Calculated properties

At the DFT-LDA level, As4SeS3Br4 [Cm] shows a conduction-band effective mass of 0.24 mₑ.
At the AM05 level, RbInS2 [I4/mcm] shows a conduction-band effective mass of 0.28 mₑ.
According to GGA-PBEsol, Al7As4Sb3 [R3m] has a conduction-band effective mass of 0.11 mₑ.
At the r²SCAN level, Au2CdGeSeSTe2 [Cm] (remark: doubtful: the gap is so narrow that the bands may be inverted) shows a conduction-band effective mass of 0.28 mₑ.
At the HSE level, B4NP2As [R3m] shows a conduction-band effective mass of 0.32 mₑ.
At the GGA-PBEsol level, CsPbInCl6 [P312] shows a conduction-band effective mass of 1.19 mₑ.
At the r²SCAN level, Mg2SeTe [P4/mmm] shows a conduction-band effective mass of 0.26 mₑ.
At the HSE level, Cs4BeP2 [R-3m] shows a conduction-band effective mass of 0.34 mₑ.
According to r2SCAN+rVV10, Ge2F2IBr [Cc] has a conduction-band effective mass of 0.55 mₑ.
At the r²SCAN level, Li2BeSnTe4 [I-4] shows a conduction-band effective mass of 0.49 mₑ.
According to r²SCAN, HgBe4Se4Te [Imm2] has a conduction-band effective mass of 0.28 mₑ.
According to r²SCAN, NaAg3HfSe4 [P-43m] has a conduction-band effective mass of 0.29 mₑ.
At the MGGAC level, LaAgMo2O8 [I-4] shows a conduction-band effective mass of 1.67 mₑ.
At the r²SCAN level, BeZnGe2P2As2 [P1] (remark: doubtful) shows a conduction-band effective mass of 0.39 mₑ.
At the HSE level, NaAgHgSiSeTe3 [P1] shows a conduction-band effective mass of 0.15 mₑ.
At the BLYP level, PbLaAgSeTe2 [Cmcm] shows a conduction-band effective mass of 0.31 mₑ.